DFT results

At the ωB97M-V//r2SCAN+rVV10 with a CCSD(T) cluster correction level, the etch step (*NH)2(*O)SiF + HF(g) + H2O(g) → (*NH)(*O)SiF2···*NH2 + H2O(g) (HF adding across the Si-N back bond, with H2O as the proton's relay; NH in place of two of the site's O neighbours) on OH-covered SiO2 (101) surface (α-cristobalite model) with 4.9 (Si-O)3Si-OH groups per nm² (surface unit cell of 1.63 nm²) (remark: r2SCAN+rVV10 missed its lab check on barriers; a better way to the gas may need less) shows an effective activation energy Ea,eff (largest uphill climb from any state to a later one, desorption included) of 1.03 eV.

At the HSE06-D3(BJ)//r2SCAN+rVV10 with a CCSD(T) cluster correction level, the reaction I* + H* → HI(g) (recombinative desorption) at the two atoms of one dimer (Ge-I and Ge-H) on otherwise hydrogen-covered silicon (001)-(2×1) surface (surface cell area 2.36 nm²) (remark: r2SCAN+rVV10 missed its lab check on barriers; a lower path may exist; a spin crossing wasn't calculated) shows a maximum uphill energy along the full pathway through desorption, from any state to any later one of 2.56 eV.

According to rev-vdW-DF2, inward F diffusion at stepped Mo(321) (F coverage 1.8 × 10¹⁴ cm⁻², on-surface → subsurface (to 2.15 Å depth), lowest-energy site for each) (remark: not checked against measurements) has an overall classical barrier height (ZPE excluded) of 5.71 eV, a ΔZPE‡ of 0 eV and an attempt frequency ν0 (T = 300 °C) of 2.3e+12 s⁻¹.

At the r2SCAN+rVV10 on rescaled rev-vdW-DF2 geometries level, near-surface diffusion of atomic H into the Cu(110) slab (H areal density 1.8 nm⁻², from the energetically preferred site in the top 2.15 Å to that 2.15–4.3 Å below the surface) shows an overall classical barrier height (ZPE excluded) of 0.45 eV.